First-principles data

Compound	Space group	Method	Shear modulus (Hill average) [GPa]	Young's modulus (Hill average) [GPa]	Highest zone-centre vibration of the computed cell [cm⁻¹]	Energy of mixing from CdHg4Se3Te2 and CdHg4S3Te2 in the Cm structure [meV/atom]	Poisson's ratio (Hill average)	Longitudinal speed of sound in a polycrystal [km/s]
CdHg4SeS2Te2	Cm	SevenNet-l3i5 (machine-learned potential)	12.14	33.04	248.8	-1.579	0.361	2.832